Simulation summary

Within r²SCAN, polar orthorhombic (Pca21) HfO2 with Al on 6.25% of the cation sites and compensating vacancies on 1.56% of the O sites ((001) film at 0% biaxial strain, one quasi-random Hf30Al2O63 cell, single domain, axis 1 the long one and 3 along the polarization as counted from fluorite) (remark: not checked against measurements) is found to have an elastic constant C11 of 323 GPa, an elastic constant C22 of 396 GPa, an elastic constant C33 of 409 GPa, an elastic constant C23 of 133 GPa, an elastic constant C13 of 95 GPa and an elastic constant C12 of 123 GPa. the gas-phase dissociative ionization e⁻ + ZnEt2(OH2) → ZnEt2⁺ + H2O + 2 e⁻ was studied in r²SCAN-D4//ωB97X-D3(BJ) (remark: not checked against measurements), where its thermochemical threshold energy at 0 K equals 8.05 eV. Pd on Si's site in 4H-SiC (P63mc) (on the 2b site with 4 C neighbours at a mean 1.89 Å) was studied in G₀W₀@r²SCAN + r²SCAN relaxation energies (remark: less sure for a partly filled d or f shell; the host's gap may be too narrow; not converged with the cell's size; not checked against measurements), where its transition level above valence band (+2/+1) equals 0.56 eV. the reaction Mo(CH2CHCHCH2)3(g) + 2 H2(g) → Mo(s) + CH2CHCHCH2(g) + 4 C2H4(g) was studied in rev-vdW-DF2 (remark: this method missed its lab check, putting depositions too far uphill), where its electronic reaction energy equals 0.27 eV, its reaction free energy with each gas at 1 bar (200 °C) equals -1.76 eV, its reaction free energy with each gas at 1 bar (300 °C) equals -2.21 eV and its reaction free energy with each gas at 1 bar (400 °C) equals -2.65 eV. Within HSE06 ΔSCF on r²SCAN+rVV10 geometries, an N atom (in C8H14HfNO; bonded to 2 C and Hf) of the adsorbed product of the step O-Hf(C5H5)(NMe2)2* + MeOH → O-Hf(C5H5)(NMe2)(OMe)* + HNMe2 (earlier: HfCp(NMe2)3 binds at O-H and loses NMe2 as HNMe2) on α-cristobalite SiO$_2$(101) surface with 4.9 single silanol groups per nm² (adsorbed at an areal density of 0.61/nm²) (remark: its lab check passed, but had no case like this; the product may have lower forms) is found to have a core-level N 1s binding energy (from the vacuum level of the adsorbate-free surface, calibrated to one measured line) of 403.22 eV. Within HSE06 (partly with r²SCAN force constants) + T-matrix and Boltzmann transport, F on Sb's site in zinc-blende GaSb (F-43m) (neutral, F relaxed off the site, like an interstitial beside a vacancy) (remark: the same calculation in r2SCAN missed its lab check; from a small supercell, whose images affect the defect strongly) is found to have a lattice thermal conductivity at 300 K (1e17 defects/cm³) of 40.6 W/(m K), a lattice thermal conductivity at 300 K (1e18 defects/cm³) of 39.1 W/(m K), a lattice thermal conductivity at 300 K (1e19 defects/cm³) of 30.1 W/(m K), a lattice thermal conductivity at 300 K (1e20 defects/cm³) of 13.5 W/(m K) and a lattice thermal conductivity at 300 K (1e21 defects/cm³) of 4.44 W/(m K). Within GGA-PBEsol, Mg on Sc's site in Al3Sc (Pm-3m) (remark: not checked against measurements) is found to have a formation energy relative to that of Mg's most stable site (extreme Al-rich limit, where a native defect costs no energy) of 0.00 eV, a formation energy relative to that of Mg's most stable site (extreme Sc-rich limit, where a native defect costs no energy) of 2.53 eV and a formation energy relative to that of Mg's most stable site (chemical potentials midway between their two extremes) of 0.85 eV. near-interfacial V_O defect with one N atom added, a-Al$_2$O$_3$ on a-InGaZnO$_4$ (z = 2.0 Å into amorphous Al$_2$O$_3$, with z = 0 at interface 1) was studied in HSE (remark: one site in one model), where its net spin moment (charge state +3) equals 2 μB, its length of the N atom's shortest bond, to O (charge state +3) equals 1.247 Å, its intrinsic atomic orbital (IAO) charge of the N atom (charge state +3) equals -0.04 e and its largest Hirshfeld spin of one atom, on N (charge state +3) equals 1.21 μB.